Computed values

1. K4Nb2O7 in #12: r2SCAN shifted to the HSE06 gap refractive index at long wavelengths 1.70, electronic permittivity 2.89, refractive index at 589 nm 1.73, birefringence at long wavelengths 0.087, birefringence at 589 nm 0.092, Abbe number 38
2. Cs3Pu2Br9 in #164: r2SCAN+rVV10 shifted to the HSE06 gap refractive index at long wavelengths 1.74, electronic permittivity 3.04, refractive index at 589 nm 1.77, birefringence at long wavelengths 0.006, birefringence at 589 nm 0.007, Abbe number 38
3. KHfSe2F in P21/m: r2SCAN+rVV10 shifted to the HSE06 gap refractive index at long wavelengths 2.32, electronic permittivity 5.39, refractive index at 589 nm 2.61, birefringence at long wavelengths 0.572, birefringence at 589 nm 1.007, onset of direct absorption at 1 per μm 2.46 eV
4. Ca4HgCl8 in #12: r2SCAN+rVV10 shifted to the HSE06 gap refractive index at long wavelengths 1.73, electronic permittivity 2.98, refractive index at 589 nm 1.76, birefringence at long wavelengths 0.034, birefringence at 589 nm 0.042, Abbe number 30
5. LiInSnSe4 in I-4: r2SCAN+rVV10 shifted to the HSE06 gap refractive index at long wavelengths 2.49, electronic permittivity 6.19, refractive index at 589 nm 2.75, birefringence at long wavelengths 0.035, birefringence at 589 nm 0.018, onset of direct absorption at 1 per μm 2.37 eV
6. Co3(C4O4)2(OH)2 in #12: r2SCAN shifted to the HSE06 gap refractive index at long wavelengths 1.72, electronic permittivity 2.95, refractive index at 589 nm 1.77, birefringence at long wavelengths 0.163, birefringence at 589 nm 0.168, Abbe number 17
7. Na2CuSi4O10 in #2: r2SCAN shifted to the HSE06 gap refractive index at long wavelengths 1.54, electronic permittivity 2.38, refractive index at 589 nm 1.55, birefringence at long wavelengths 0.040, birefringence at 589 nm 0.044, Abbe number 70
8. La6TeO12 in #148: r2SCAN shifted to the HSE06 gap refractive index at long wavelengths 1.96, electronic permittivity 3.85, refractive index at 589 nm 2.00, birefringence at long wavelengths 0.014, birefringence at 589 nm 0.014, Abbe number 39
9. Rb4K2BiAs in #187: r2SCAN+rVV10 shifted to the HSE06 gap refractive index at long wavelengths 2.70, electronic permittivity 7.31, refractive index at 589 nm 2.41, birefringence at long wavelengths 0.192, birefringence at 589 nm 0.284, onset of direct absorption at 1 per μm 0.69 eV
10. C20H12N2O8 in #2: r2SCAN+rVV10 shifted to the HSE06 gap refractive index at long wavelengths 1.90, electronic permittivity 3.60, refractive index at 589 nm 2.08, birefringence at long wavelengths 0.722, birefringence at 589 nm 0.960, onset of direct absorption at 1 per μm 2.13 eV
11. LiUCl5 in #15: r2SCAN+U shifted to the HSE06 gap refractive index at long wavelengths 1.68, electronic permittivity 2.83, refractive index at 589 nm 1.71, birefringence at long wavelengths 0.036, birefringence at 589 nm 0.038, Abbe number 31
12. C2H12FN6O3P in #8: r2SCAN+rVV10 shifted to the HSE06 gap refractive index at long wavelengths 1.53, electronic permittivity 2.33, refractive index at 589 nm 1.54, birefringence at long wavelengths 0.056, birefringence at 589 nm 0.059, Abbe number 56